| Crystal | System | Theory | Mean length of its O-Ti bonds to the surface (before the kick) [Å] | Bader charge of the kicked O (before the kick) [e] | Mean Bader charge of the Ti bonded to it (before the kick) [e] |
|---|---|---|---|---|---|
| initially bare TiN(100), then modified (N replaced by 2 O: 8.4 per nm²) | recoil ejection of O from the surface, kick along the outward normal to the O atom, which has 3 O-Ti bonds to the surface and lies 0.21 Å below the highest atom, 0.71 nm² cell at 0 K | r²SCAN | 2.00 | -1.23 | 1.95 |
| uncovered rutile TiO2(110) surface | recoil ejection of O from the surface, kick 50° from the outward normal at a random open azimuth to the O atom, which has 2 O-Ti bonds to the surface and is outermost, 1.15 nm² cell at 0 K | r²SCAN | 1.83 | -1.00 | 2.25 |